DFT results

According to TM, ScGeSb [#129] has a volume of 21 Å³/atom.

According to r2SCAN, AgIn2Sn [Cm] (remark: doubtful) has a density of states within about 0.2 eV of the Fermi level of 0.408 states/eV per atom.

At the r2SCAN+D3(BJ) level, Cs₂BaCa₂Se₄ [#12] (remark: doubtful: it includes the strain energy of another functional's geometry) shows a formation energy of -1.9 eV/atom.

According to PBEsol, ZrTe (zirconium monotelluride) [#187] has a formation energy of -1.0 eV/atom.

According to PBEsol, W₅Al [#65] has a volume of 16 Å³/atom.

At the HSE06 level, Li₂Zn₂PSb [#160] shows a mean electron effective mass of 0.14 m_e.

According to vdW-DF3-opt2, Y₃RuZn₂ [#123] has a density of states within about 0.2 eV of the Fermi level of 0.845 states/eV per atom.

According to LDA, Al₂ScSn [#123] has a lowest optical phonon at the zone centre (negative if imaginary) of 136.3 cm⁻¹.

According to LDA, Sc₃SnO [#221] has a density of states within about 0.2 eV of the Fermi level of 0.909 states/eV per atom, a shear modulus (Hill average) of 46.52 GPa, a Young's modulus (Hill average) of 123.5 GPa, an elastic constant C11 of 169.0 GPa, an elastic constant C12 of 94.58 GPa and an elastic constant C44 of 54.02 GPa.

According to GFN1-xTB (tight binding), B₆P₅N [#189] has a volume of 15 Å³/atom.

At the PBEsol level, Ba₂MgCaSe₄ [#10] shows a lowest optical phonon at the zone centre (negative if imaginary) of 53.06 cm⁻¹, a mean electronic relative permittivity of 6.177 and a long-wavelength refractive index (mean over directions) of 2.485.

According to r2SCAN+rVV10, HgBr₂ (mercury dibromide) [#156] has a computed smallest direct gap of 2.010 eV. Experimentally, HgBr2 (Cmc21) has a band gap of 3.5 eV.

According to HSE06, Cu₂Al₂TeSeS₂ [#1] has a highest zone-centre vibration of the computed cell of 423.0 cm⁻¹ and an energy of mixing from Cu2Al2SeS3 and Cu2Al2Te3Se in the C2 structure of 24.45 meV/atom.

According to r2SCAN-L, PtPd₂ [#63] has a density of states within about 0.2 eV of the Fermi level of 2.016 states/eV per atom.

At the HSE06 level, CsKAg2ZrS4 [P2] (+2.4% biaxial strain in the (010) plane) shows a computed band gap of 2.8 eV.

According to LAK, CdHfO₃ (cadmium hafnate) [#63] has a computed band gap of 3.4 eV.

According to PET-OMat-S (machine-learned potential), MnRhPtIn [#216] (remark: without LO-TO splitting) has a highest zone-center phonon frequency of 185 cm-1.

According to r2SCAN+D4, Sb2O2Se [P21/m] has a mean electron effective mass of 0.70 m_e.

At the r2SCAN level, Ta₂CoAl₃ [#166] (remark: without LO-TO splitting) shows a highest zone-center phonon frequency of 557 cm-1.

According to r2SCAN, MgCdSSe [#123] has a formation energy of -1.1 eV/atom.

According to rVV10, Sc2GeS4 [R-3m] has a formation energy of -0.9 eV/atom.

According to LDA, Ca3Al [P4/mmm] (on the lattice of Ca3Mg) (remark: doubtful) has a density of states within about 0.2 eV of the Fermi level of 1.404 states/eV per atom.

At the HSE06 level, NaBaBiWO₆ [#216] shows a formation energy of -2.0 eV/atom.

At the MACE-MPA-0 (machine-learned potential) level, HfWO4 [I41md] (remark: without LO-TO splitting) shows a highest zone-center phonon frequency of 674 cm-1.